{"formula": "VFe₄AlGe₂", "sg": "R-3m", "xc": "GGA-PBEsol", "E_form [eV atom⁻¹]": -0.37}
{"formula": "CaRuAs", "sg": "P-6m2", "xc": "GGA-PBEsol", "theoretical bandgap [eV]": 0.00}
{"formula": "CaAuAs", "sg": "P-6m2", "xc": "PET-OMAD-S (machine-learned potential)", "ΘD (elastic) [K]": 226.4}
{"formula": "BaPt₄Zn", "sg": "F-43m", "xc": "PET-OMat-S (machine-learned potential)", "V/N [A^3/atom]": 19.7}
{"formula": "Ba₂MgF₆", "sg": "I4/mmm", "case": "+1.5% (001) biaxial strain", "xc": "PET-MAD-S 1.6+D3(BJ) (machine-learned potential)", "V/N [A^3/atom]": 14.8}
{"formula": "SnSi₄Ge₂C", "sg": "Pm", "case": "-1% (001) biaxial strain", "xc": "DFT-LDA", "V/N [A^3/atom]": 18.5}
{"formula": "SrCaRu2Ge2", "sg": "P4mm", "xc": "PET-OMAD-S (machine-learned potential)", "lowest zone-centre optic mode frequency (negative when imaginary) [cm-1]": 108.4}
{"formula": "Pb2SnSTeSe", "sg": "C2", "xc": "r²SCAN", "remark": "doubtful: the cell and its end members may not have kept one structure", "mixing enthalpy with respect to Imm2 Pb₂SnSSe₂ and Imm2 Pb₂SnSTe₂ [meV atom⁻¹]": 13.20}
{"formula": "YAuInAl₄", "sg": "P4/mmm", "xc": "r²SCAN", "E_form [eV atom⁻¹]": -0.35}
{"formula": "wurtzite ZnS", "case": "shear strain of +1.5% between the [0001] and [1-100] directions", "xc": "PET-OMat-S (machine-learned potential)", "elastic strain energy [meV atom⁻¹]": 0.422, "shear stress [GPa]": 0.449}
{"formula": "NaCaAsO₄", "sg": "I-4", "xc": "r²SCAN", "εs": 5.0}
{"formula": "CuInSiTe₄", "sg": "I-4", "xc": "SevenNet-0 (machine-learned potential)", "V/N [A^3/atom]": 31.8}
{"formula": "Al₄CN₂O", "sg": "I-42m", "case": "P = 12 GPa", "xc": "GGA-PBEsol", "theoretical bandgap [eV]": 1.84}
{"formula": "V₆Mo₃Mn₂Cr", "sg": "Cmmm", "xc": "AM05", "remark": "doubtful: it includes the strain energy of another functional's geometry", "mixing enthalpy with respect to P4/mmm V₂MoCr and P4/mmm V₂MoMn [meV atom⁻¹]": -6.800}
{"formula": "Hf₂PtSe₃Te₃", "sg": "Cm", "case": "[010] axis strained uniaxially by -1%", "xc": "vdW-DF-C09", "theoretical direct band gap [eV]": 0.408}
{"formula": "Ba₂CuO₂F", "sg": "R-3m", "case": "-1% (0001) biaxial strain", "xc": "r²SCAN", "elastic strain energy [meV atom⁻¹]": 0.988, "average in-plane stress (σxx + σyy)/2 (tensile > 0) [GPa]": -0.739}
{"formula": "ordered CuGaS₀.₅Te₁.₅", "sg": "C2", "case": "shear strain of +1.8% between the [100] and [010] directions", "xc": "r²SCAN", "remark": "without LO-TO splitting", "highest phonon wavenumber at q = 0 (without LO–TO splitting) [cm-1]": 304}
{"formula": "TlSnI₃", "sg": "R-3", "xc": "DFT-LDA", "lowest zone-centre optic mode frequency (negative when imaginary) [cm-1]": 20.64}
{"formula": "BeZn3S4", "sg": "P-43m", "xc": "MACE-MPA-0+D3(BJ) (machine-learned potential)", "bulk elastic modulus [GPa]": 86}
{"formula": "Sn₃S₂Se", "sg": "Immm", "xc": "r²SCAN", "theoretical density [g/cm³]": 5.427, "average distance from each atom to its closest neighbor [Å]": 2.912, "unit-cell parameter a [Å]": 4.160, "b lattice parameter [Å]": 5.891, "c-axis length [Å]": 12.47, "avg. NN distance at the Sn site (6 neighbors) [Å]": 2.942}
{"formula": "ordered PbSe₀.₅S₀.₂₅Te₀.₂₅", "sg": "Pm", "xc": "PET-OMat-S (machine-learned potential)", "V/N [A^3/atom]": 37.6}
{"formula": "MgV₂O₆", "sg": "C2/m", "case": "-3.6% strain along [100], no Poisson relaxation", "xc": "r²SCAN", "remark": "doubtful: a label or description may not fit the structure that was computed", "εs": 11.5}
{"formula": "ordered Cd₀.₅Zn₀.₅Se₀.₂₅Te₀.₇₅", "sg": "Cm", "xc": "GGA-PBEsol", "lowest zone-centre optic mode frequency (negative when imaginary) [cm-1]": 31.15}
{"formula": "ordered InAs₀.₈Sb₀.₂", "sg": "I-4m2", "xc": "GGA-PBEsol", "lowest zone-centre optic mode frequency (negative when imaginary) [cm-1]": 34.75, "lattice thermal conductivity at 300 K, averaged over x, y and z [W/(m K)]": 10.13, "lattice thermal conductivity perpendicular to the c axis at 300 K [W/(m K)]": 11.39, "average lattice thermal conductivity of the isotopically pure crystal at 300 K [W/(m K)]": 10.15}
{"formula": "ordered Al₀.₈Ga₀.₂P₀.₈As₀.₂", "sg": "Imm2", "xc": "GGA-PBEsol", "V/N [A^3/atom]": 20.9}
{"formula": "In₃Te₂S₂", "sg": "C2/m", "xc": "r²SCAN", "E_form [eV atom⁻¹]": -0.52}
{"formula": "Zr₆CuIn", "sg": "Pm-3", "xc": "GGA-PBEsol", "bulk elastic modulus [GPa]": 109}
{"formula": "BiAlO₃", "sg": "R-3", "xc": "rVV10", "E_form [eV atom⁻¹]": -2.23}
{"formula": "Sr₄TiSnO₈", "sg": "C2/m", "xc": "SG4", "ε∞ (isotropic average)": 4.386, "long-wavelength refractive index n∞ averaged over polarisation directions": 2.094}
{"formula": "ordered HgTeSe₁.₅S₀.₅", "sg": "Cm", "case": "-0.75% (001) biaxial strain", "xc": "r2SCAN+D3(BJ)", "unit-cell parameter a [Å]": 14.17, "b lattice parameter [Å]": 3.916, "c-axis length [Å]": 7.822, "theoretical density [g/cm³]": 7.231, "average distance from each atom to its closest neighbor [Å]": 2.551, "minimum first-shell coordination distance d_min of Se [Å]": 2.516}
{"formula": "PtCuAl", "sg": "Ama2", "xc": "WC", "theoretical bandgap [eV]": 0.00}
{"formula": "ordered Ga₀.₇₅Al₀.₂₅Sb", "sg": "Pmm2", "xc": "r²SCAN", "lowest zone-centre optic mode frequency (negative when imaginary) [cm-1]": 56.19, "lattice thermal conductivity at 300 K, averaged over x, y and z [W/(m K)]": 37.70, "average lattice thermal conductivity of the isotopically pure crystal at 300 K [W/(m K)]": 38.48}